DFT results

## sodium tetrachlorozincate [Pnma]
hybrid DFT (HSE06) results
calculated E_g: 6.1 eV

## RbVTe2 [C2/c]
hybrid DFT (HSE06) results
calculated E_g: 0.7 eV

## MoFeAs2 [Pmc21]
DFT (r2SCAN) results
calculated E_g: 0.0 eV

## Na2Er2B2TeO10 [P21/c]
hybrid DFT (HSE06) results
remark: 4f levels left out
calculated E_g: 5.0 eV

## Mg3IrH5 [C2]
hybrid DFT (HSE06) results
calculated E_g: 0.4 eV

## SrNb(PO4)2 [C2/m]
hybrid DFT (HSE06) results
calculated E_g: 2.3 eV

## C8H8BF2LiN2O4 [P21/m]
hybrid DFT (HSE06) results
calculated E_g: 5.6 eV

## Cs2VI6 [R-3m]
hybrid DFT (HSE06) results
calculated E_g: 0.0 eV